Calculated properties

Compound; Symmetry; Case; Theory; Remark; Result
surface step CH2CCH2* + O* → CH2CCH* + OH* on the (211) face of iridium; -; -; rev-vdW-DF2; not checked against measurements; reaction energy (each species adsorbed separately) -0.19 eV
Cd2Ba3Sb4; C2/m, monoclinic; r2SCAN structure, axes b < c < a; LAK + Boltzmann transport with a constant mean free path; "the same calculation in r2SCAN missed its lab check; without dispersion, so weakly bound layers or chains may lie too far apart; its Fermi surface is small, so slight doping could change this greatly; so anisotropic that a polycrystal's value can lie far from the mean"; "apparent carrier density from the size of the mean Hall coefficient at 295 K 0.0579 ×10²² cm⁻³; Hall mobility at 295 K per nm of mean free path 5.07 cm²/(V s)"
Sc at the Σ7 [0001] symmetric tilt grain boundary with (21-30) boundary plane in hcp Ru; -; substituting for Ru, 1.64 solute atoms per nm²; r2SCAN; -; "shortest Sc-Ru distance 2.74 Å; Bader charge of the Sc solute 1.60 e; expansion normal to the boundary, relative to the clean one 0.08 Å"
Ge (Fd-3m) with Bi on 1.56% of the Ge sites (6.8×10²⁰ cm⁻³); -; periodic array of neutral dopants, at the undoped r2SCAN lattice, no spin-orbit coupling, conduction band edge taken at L; LAK on r2SCAN geometries; the same calculation in HSE06 missed its lab check; calculated change in the band gap on doping (between the host-like band edges) -0.050 eV
amorphous In-Ga-Zn-O (In:Ga:Zn = 1:1:4); -; Ga atom (bonded to 4 O at 1.83 to 1.88 Å), defect-free, quenched sample 4; LAK on r2SCAN geometries; "such values missed their lab check; a learned potential made the glass"; quadrupole coupling C_Q of ⁷¹Ga -15.7 MHz
a-HfO2 with an OH site density of 6.7 sites/nm²; -; "reaction C5H13O2Si* + H2O → C5H14O3Si + H* at a full inhibitor layer of trimethoxy(propyl)silane (bound by Si(nPr)(OMe)3 + H* → SiC5H13O2* + CH4O; 2.5 per nm²), 1.19 nm² cell, gas at 10 Pa"; transition-state theory on HSE06-D3(BJ)//r2SCAN+rVV10; "r2SCAN+rVV10 missed its lab check on layers' densities and losses; a higher saddle may lie on the way; one patch of a glass that a learned potential made; with estimated vibrations"; log10 of the rate constant of the reaction from the adsorbed state in s⁻¹ (250 °C) -1.3
amorphous In-Ga-Zn oxide (In:Ga:Zn = 1:1:2); -; O atom (neighbours Ga at 1.88 Å (which has 5 O), Zn at 1.92 Å (4 O), In at 2.10 Å (5 O)), defect-free, quenched sample 1, 1 eV broadening, energy scale calibrated to ZnO's measured peak; r2SCAN with half a core hole; "not checked against measurements; a learned potential made the glass"; "peak cross-section of the O K-edge absorption (1st of 5 peaks) 0.90 Mb; peak cross-section of the O K-edge absorption (2nd of 5 peaks) 0.66 Mb; peak cross-section of the O K-edge absorption (3rd of 5 peaks) 0.82 Mb; peak cross-section of the O K-edge absorption (4th of 5 peaks) 0.82 Mb; peak cross-section of the O K-edge absorption (5th of 5 peaks) 0.73 Mb"
NH2/NH-terminated β-Si3N4(0001) (6.0 NH2 nm⁻², 6.0 NH nm⁻²); -; "band of the rock of NH2 bonded to two Si (one mode per cell) at the reacting site before the step N-MoF5* + NH3 → N-MoF4(NH2)* + HF (earlier: MoF6 binds at N-H and loses F as HF; one surface proton had also moved), 1.5 nm² cell"; rev-vdW-DF2; "not checked against measurements; less sure, as it couples to atoms that were held"; infrared intensity (per cell, field normal to the surface) 1.5 km/mol
MgCu2; Fd-3m; r2SCAN structure; HSE06 + Boltzmann transport with a constant mean free path; not checked against measurements; "transverse orbital magnetoresistance Δρ/ρ (averaged over three axes, with field times mean free path at 100 T nm) 3.4 %; transverse orbital magnetoresistance Δρ/ρ (averaged over three axes, with field times mean free path at 1000 T nm) 55 %; longitudinal orbital magnetoresistance Δρ/ρ (averaged over three axes, with field times mean free path at 100 T nm) 1.8 %; longitudinal orbital magnetoresistance Δρ/ρ (averaged over three axes, with field times mean free path at 1000 T nm) 27 %"
CH2NH on Al/Ni-terminated NiAl(110); -; -; rev-vdW-DF2; -; "zero-point energy change on adsorption 0.07 eV; net Bader charge on the adsorbate -1.27 e; work function change on adsorption (one adsorbate per 0.94 nm²) -0.37 eV; highest harmonic wavenumber of the adsorbate 3350 cm-1"
diffusion of the Al self-interstitial along the coincidence interface of CoAl(110) with Si-terminated 3C-SiC(111); -; matched at 8:11 surface cells, rotated by 12.4°, SiC strained by 3.1% and -3.3%; r2SCAN; "this method missed its lab check; an idealized interface; metastable, as the host can rebuild around the defect; the host has moments that may be an artifact; not relaxed in its magnetic state; may depend on the cell's width; the defect's lowest form includes an antisite, and might come apart; a path might leave an antisite behind; the interface was relaxed in a higher electronic state"; "migration barrier in the easiest direction minus the bulk's 1.14 eV; migration barrier in the easiest direction minus the bulk's, plus the segregation energy -3.99 eV"
the gas-phase dissociative ionization e⁻ + NHtBu → tBu⁺ + NH + 2 e⁻; -; parent molecule: tert-butylaminyl radical; B2GP-PLYP-D3(BJ)//ωB97X-D3(BJ); not checked against measurements; thermochemical threshold energy at 0 K 9.91 eV